Formula  Symmetry  System  Functional  Remark  Average high-frequency dielectric constant  Static refractive index n(0) averaged over directions  observed
rhombohedral CsGeBr3  R3m  -  DFT (PBEsol)  doubtful  4.123  2.031  -
wurtzite zinc telluride  P6₃mc  (0001)-plane biaxial strain: -1.5%  DFT (PBEsol)  doubtful  8.770  2.961  unstrained ZnTe (cubic, F-43m): electronic permittivity 7.3 (300 K), refractive index 2.99 (at 633 nm)